At the HISS level, the vacancy in Ge-I (spin-polarized, total moment 0 μB at charge state 0 and 1 μB at charge state -1) (remark: the spin is unsure; such values missed their lab check) shows a reorganization energy in charge state 0, from the optimized geometry of charge state -1 of 0.08 eV, a Huang–Rhys S of the final charge state 0 after a vertical transition at the geometry of charge state -1 of 8.6, an effective harmonic phonon energy of the q = 0 potential energy curve in the 0/-1 configuration coordinate diagram of 10 meV, a reorganization energy in charge state -1, from the optimized geometry of charge state 0 of 0.11 eV, a Huang–Rhys S of the final charge state -1 after a vertical transition at the geometry of charge state 0 of 10 and an effective harmonic phonon energy of the q = -1 potential energy curve in the 0/-1 configuration coordinate diagram of 11 meV. At the HSE06-D3//r²SCAN+rVV10 level, CO₂ adsorbed on the hydroxylated monoclinic HfO₂ (-111) surface (2.3 terminal OH/nm² and 2.3 bridging OH/nm²) (coverage 0.76 per nm², reacted: CHO3 (with OH from the surface, on Hf)) (remark: not checked against measurements; other products may be lower) shows an energy change on reactive adsorption of the gas-phase molecule (negative if exothermic) of -1.24 eV. According to hybrid DFT (HSE06), an O atom (bonded to 2 Ga at 1.87 to 1.89 Å, 1 Zn at 2.13 Å and 1 In at 2.48 Å; 2.8 Å from the defect's centre; 5.0 Å into the amorphous InGa3Zn2O8 from the interface) at an O vacancy (charge +2; 2.5 Å into the amorphous InGa3Zn2O8 from the interface) in a stack of a-HfO₂/a-InGa₃Zn₂O₈ stack (remark: one small model of the interface; includes a wider rearrangement of the stack) has an O IAO charge (ground state) of -0.88 e. According to ωB97M-V//ωB97X-D3(BJ), the Sn(NH₂)₃⁺ + Cl dissociation pathway of isolated SnCl(NH₂)₃⁺ (remark: not checked against measurements; a structure keeps a stray imaginary mode) has an E_diss at 0 K of 1.64 eV. According to LC-ωPBE-D3(BJ)/SMD//B3LYP-D4 with no outer waters and a literature proton hydration energy, the aqueous equilibrium [Ir(OH)3(H2O)3]⁺ ⇌ [Ir(OH)4(H2O)2] + H⁺ (remark: the same calculation in ωB97M-V/SMD missed its lab check; the method's mean absolute error on like measurements is 4.1 log units) has an ionisation constant pKa at 25 °C of 1.8. According to LC-ωPBE-D3(BJ)/SMD//B3LYP-D4, Si–Sn oxidation by HO₂⁻(aq) in SiGeSn modeled as the SiH₂(OH)-SnH₃ cluster (3 more waters included explicitly, 1 mol dm⁻³ etchant, oxidation proceeds stepwise) (remark: this method missed its lab check) has an activation free energy at 25 °C (largest rise from the reactants or any earlier minimum) of 55.4 kJ mol⁻¹ and a log10 of the reaction rate per bond in 1/s from the Eyring equation at 25 °C with 1 M etchant of 3.1. According to HSE06 ΔSCF, a Si atom (bonded to 3 C at 1.84 to 1.86 Å; 2.1 Å from the defect's centre; 5.8 Å into the 4H-SiC from the interface at the Si face (0001) of 4H-SiC) at a C vacancy with 3 N in place of 3 Si beside it (charge +2; spin moment 1 μB; 3.7 Å into the 4H-SiC from the interface at the Si face (0001) of 4H-SiC) in a stack of SiO2 on the polar faces of 4H-SiC (remark: atoms' shifts narrowly missed their lab check; one small model of the interface; the mean of any spin-split line; includes a wider rearrangement of the stack; atoms move off their sites; the frozen core made Si's shifts 12% too large in test molecules) has a Si 2p core-level shift (CLS) referenced to the same atom in the defect-free cell of 0.21 eV. At the CCSD(T)//PBE0-D3(BJ) level, the gas-phase reaction GaH2(OtBu) → GaH + tBuOH (remark: not checked against measurements) shows an enthalpy of activation at 298 K (one step) of 229.0 kJ mol⁻¹. According to HSE06-D3//r²SCAN+rVV10, HCHO adsorbed on fluorinated α-Al2O3(0001), with 15.3 bridging F per nm² (coverage 0.73 per nm², intact) (remark: not checked against measurements) has a binding energy to the surface (negative if bound) of -0.20 eV. According to r²SCAN+rVV10, Ta adatom on a free-standing 1T-SnS₂ monolayer with a nearest-neighbour S divacancy across the layer, one vacancy in the top and one in the bottom face (remark: this method missed its lab check) has a transition-state energy for penetration relative to the free atom of -6.63 eV, a relative energy of the pass-through transition state (zero: Ta atom in its bulk) of 1.68 eV and a relative energy of the pass-through transition state (zero: adatom on pristine sheet) of 0.43 eV. At the B3LYP-D4/C-PCM level, the first Si-N cleavage intermediate (silicon nitride cluster model Si(NH₂)(OH)₂-N(SiH₃)₂, etching species HF₂⁻, aqueous) (3 further explicit waters, etchant at 1 mol/L, associative path; at this point: adduct) shows a distance between the central Si and the leaving N of 1.751 Å, a length of the new Si-F bond of 1.714 Å and a new bond–leaving group bond angle of 92 °. According to r²SCAN+rVV10//rev-vdW-DF2, the reaction Ti(NH)I₂* + H* → Ti(NH)I* + HI* on the N/Ti-terminated TiN(100) surface (remark: the same calculation in rev-vdW-DF2 missed its lab check; only an estimate, as no saddle converged; the top lies below the separated reactants or products) has an Ea relative to separately adsorbed reactants of 2.19 eV. At the binary-encounter-Bethe (BEB) theory on Hartree-Fock orbitals with an ωB97M-V threshold level, gaseous SiHF2Br (name: bromodifluorosilane) (remark: not checked against measurements) shows a 100 eV total electron ionisation (EI) cross-section of 7.94 Å², a 200 eV total electron ionisation (EI) cross-section of 6.56 Å², a 500 eV total electron ionisation (EI) cross-section of 4.00 Å² and a 1000 eV total electron ionisation (EI) cross-section of 2.47 Å². According to r²SCAN + T-matrix and Boltzmann transport, a substitutional S impurity at the N site in α-GaN (defect charge +1, conc. 1E20 cm-3, w/o free-carrier scattering, directional avg.) (remark: this method missed its lab check on dopants that give free carriers; the defect's scattering is probably a little low) has a relative lowering of the 300 K lattice thermal conductivity of 33 % and a defect contribution to the thermal resistivity at 300 K of 2.0 m K/kW. According to CCSD(T)//ωB97X-D3(BJ), the gas-phase dissociation Al(vinyl)Cl → AlCl + C2H3 (remark: not checked against measurements) has an energy required to break the bond at T = 0 K of 1.77 eV. At the rev-vdW-DF2 level, CH₃CCH₂* on γ-TiAl(110) with Al termination shows a q_ads (Bader) of -2.07 e, an adsorbate-induced work function change, one adsorbate per 1.37 nm² of -0.31 eV and a highest harmonic vibrational frequency of the adsorbate of 2948 cm-1. According to LAK on r²SCAN geometries, a Ga atom (bonded to 5 O; to 4 O without the defect; 2.48 Å from the defect) at interstitial H (charge -1; as a hydroxyl; nearest metals Zn at 2.3 Å, Ga at 2.5 Å, Zn at 2.8 Å, Ga at 2.9 Å and Ga at 3.2 Å) in a-InGaZnO₄ (remark: such values missed their lab check; a learned potential made the glass; it may ionize in a larger cell; metals trap two of the electrons, and in HSE06 such forms are almost never as stable as charge +1; includes a lasting rearrangement of the glass) has a ⁷¹Ga NMR quadrupolar coupling parameter C_Q of 30.0 MHz. At the HSE06 + Boltzmann transport with a constant mean free path level, MAX-phase Ti₂AlN (cell and coordinates from the r²SCAN meta-GGA) (remark: the same calculation in r2SCAN missed its lab check) shows an apparent carrier concentration from the magnitude of the mean Hall coefficient at 295 K of 5.49 ×10²² cm⁻³ and a Hall mobility per nm of mean free path at 295 K of 0.802 cm² V⁻¹ s⁻¹. According to PBEsol + Boltzmann transport with a constant mean free path, Nb₃Al₂N (P4₁32) (cell and coordinates from the r²SCAN meta-GGA) (remark: the same calculation in r2SCAN missed its lab check) has a normal Hall coefficient at 295 K (low field, negative for n-type conduction) of 8.73 ×10⁻¹⁰ m³/C. According to transition-state theory on ωB97M-V//r²SCAN+rVV10, the reaction N-H* + Hf(NO3)4 → N-Hf(NO3)3* + HNO3 at a full inhibitor layer of acetylacetone (enol) (bound by Hacac + NH2* → C5H7O2* + NH3; 3.4 per nm²) on amorphous Si₃N₄ film surface with NH₂ and NH site densities of 4.3 and 4.3 nm⁻², respectively (1.16 nm² periodic slab, gas held at 10 Pa) (remark: not checked against measurements; from a constrained structure, not a true saddle; its edge-sharing tetrahedra may be unusually reactive; one patch of a glass that a learned potential made; the final products' energy is unknown; the slab has a lower form; with estimated vibrations) has a log10 of the net turnover frequency in s⁻¹ at 150 °C, neglecting competing reactions of -45.9, a log10 of the net turnover frequency in s⁻¹ at 250 °C, neglecting competing reactions of -36.4 and a log10 of the net turnover frequency in s⁻¹ at 350 °C, neglecting competing reactions of -31.1. According to r²SCAN+rVV10, HCHO-adsorbed α-quartz SiO₂ (0001) surface, 9.7 geminal silanol groups/nm² (adsorbed without dissociation, 0.70/nm²) (remark: this method missed its lab check; at best metastable, as a reacted form is lower in r2SCAN+rVV10) has a binding energy to the surface (negative if bound) of -0.39 eV. According to HSE06 on r²SCAN geometries, an O atom (bonded to 2 Ga and 2 Zn at 1.90 to 2.15 Å) in amorphous Ga-Zn mixed oxide with a molar Ga-to-Zn ratio of 1:5 (non-defective cell, melt-quench realization 1) (remark: such values missed their lab check; a learned potential made the glass; the sign means little, as η is near 1) has a ¹⁷O QCC (C_Q) of -2.88 MHz. At the scalar-relativistic PBE0 level, the chlorine–niobium neutral-atom pair in isolation (state: lowest found, energy reference: free atoms) (remark: not checked against measurements) shows a pair potential V(r) at r = 2 Å of -3.559 eV. According to scalar-relativistic Hartree-Fock, an isolated pair of neutral H and P atoms (lowest electronic state found, head-on collision, by centre-of-mass energy) (remark: not checked against measurements) has a distance of closest approach r0 at E = 1000 eV of 0.1139 Å and a distance of closest approach r0 at E = 3000 eV of 0.0518 Å. According to LAK on r²SCAN geometries, an O atom (bonded to 2 In and 1 Ga at 1.82 to 2.13 Å) in a-In–Ga–Zn–O with cation ratio In:Ga:Zn = 4:2:3 (non-defective cell, melt-quench realization 6) (remark: such values missed their lab check; a learned potential made the glass) has a ¹⁷O QCC (C_Q) of 4.32 MHz. According to r²SCAN+rVV10//rev-vdW-DF2, the reaction CH₂CC* + O* → CHCC* + OH* on the Mo(110) surface (remark: not checked against measurements) has a reaction energy at infinite separation of the adsorbed species of 0.65 eV. According to B3LYP-D4/C-PCM, the intermediate (INT) along the aqueous-phase pathway for Ge–Si bond breaking by F⁻ in the Ge(SiH₃)(OH)₂-SiH₃ cluster model of SiGe (6 further explicit waters, etchant at 1 mol/L, direct path with no adduct; at this point: with the bond broken and a new group on the center) has a distance between the central Ge and the leaving Si of 4.077 Å, a length of the new Ge-F bond of 1.800 Å and a new bond–leaving group bond angle of 117 °. At the DFT-PBEsol level, Lu-doped wurtzite Al₀.₇₅Sc₀.₂₅N with Lu on 12.5% of cation sites (cell and ions relaxed to zero stress, single Al₃₀Sc₁₂Lu₆N₄₈ SQS cell) (remark: the same calculation in r2SCAN+rVV10 missed its lab check) shows an ε∞ (E ⊥ c) of 5.52 and an electronic dielectric constant along [0001] of 5.86. At the DFT (r2SCAN) level, Hf on Si's site in MoSi2 (I4/mmm) shows a ΔV_rel, 225-site supercell of 11.5 Å3, a d_min(defect–Mo) of 2.67 Å, an off-centre displacement of the Hf defect atom from its site of 0.06 Å and a Bader charge of the Hf defect atom of 1.43 e. At the ωB97M-V//ωB97X-D3(BJ) level, gaseous Fe (name: iron atom) (remark: not checked against measurements; a ground state's spin is unsure) shows an adiabatic ionisation energy of 8.07 eV. According to r²SCAN+rVV10, atomic H adsorbed on a free monolayer of h-BN (coverage 0.74 per nm²) (remark: not checked against measurements) has a binding energy to the surface (negative if bound) of -0.07 eV and an Ead referenced to 0.5 H₂ of 2.26 eV. At the PBEsol on HSE06 geometries level, As on Si's site next to Pt on Si's site in diamond cubic Si (Fd-3m) (charge 0, spin 1/2, about Cs symmetry, nucleus: Si with 1 Pt at 2.33 Å and 3 Si at 2.33 to 2.40 Å, 2.33 Å from the atom with the most spin, mean of 2 alike) (remark: the isotropic part lacks core polarization) shows a Fermi-contact hyperfine coupling a for silicon-29 of -49.4 MHz and an anisotropic part b of the silicon-29 hyperfine interaction (where A∥ = a + 2b) of -12.9 MHz.